Calculated properties

HgLiI3 (space group C2/m); HSE06+D3(BJ); computed bandgap energy 2.60 eV
TiPtTe4 (space group P-3m1); rSCAN; electronic DOS in a window of about ±0.2 eV centered on the Fermi energy 0.414 states/eV per atom
InGaAsSb (space group R3m); PET-MAD-S 1.6 (machine-learned potential); formation energy per atom -0.27 eV/atom
Tl2Zn5S8 (space group I-4m2); HSE06 hybrid DFT; computed Eg^dir 1.739 eV
TiK2H6 (space group P-62m); DD-r²SCANH; computed bandgap energy 5.04 eV
Zr6Zn2P (space group P-62m); r2SCAN meta-GGA; formation energy per atom -0.53 eV/atom
IrNbTaV (space group F-43m), at the lattice parameters of TiTaNbIr; r²SCAN+SOC (remark: doubtful); mean magnitude of the group velocity on the Fermi surface 2.018 10⁵ m/s
ordered AlP0.75As0.25 (space group Pmm2); AK13 (remark: doubtful); directional harmonic mean hole mass ⟨1/mh*⟩⁻¹ 0.476 m₀